Task: estimate the HSE12 result for monoclinic TiK2Br4I2 (C2/m).
Answer: calculated band gap 2.8 eV

Q: What does r2SCAN give for a (10-10) slab of trigonal Sc-Pt compound Sc3Pt2 (P-3m1) (15.7-Å-thick slab)?
A: The calculated band gap is 0.0 eV.